DFT results

* amorphous InGaZnO4 of low density (5.24 g/cm³), O atom (bonded to 2 In, 1 Ga and 1 Zn at 1.86 to 2.19 Å), defect-free, quenched sample 5: r²SCAN with semicore states (remark: such values missed their lab check; a learned potential made the glass) quadrupole coupling C_Q of ¹⁷O 3.15 MHz